First-principles data

Bi16 C1 O40 S7 (space group P1), (-1 1 1) face by r2SCAN meta-GGA -> surface energy 0.48 J/m2